DFT results

Formula; System; Theory; Remark; ΔEB(O 1s) with respect to the pristine-film O average [eV]
amorphous 1:1:2 indium-gallium-zinc oxide; "O atom (neighbours Zn at 1.92 Å (which has 4 O), Zn at 2.01 Å (3 O), Zn at 2.07 Å (4 O), Zn at 2.14 Å (4 O); 2.5 Å from the defect) at an O vacancy holding one H (charge +1; as H on metal; the missing O was bonded to 1 In and 3 Zn; nearest metals Zn at 1.8 Å, In at 2.1 Å, Zn at 2.3 Å, Zn at 2.5 Å and Zn at 3.6 Å)"; LAK ΔSCF on r²SCAN geometries; "not checked against measurements; a learned potential made the glass; without the cell's charged background, about 0.2 eV higher per unit of positive charge"; 0.56